First-principles data

GGA-PBEsol run on Ag2HgSiOTeSe2 (space group Cm, no. 8) finished: enthalpy of formation = -0.40 eV atom⁻¹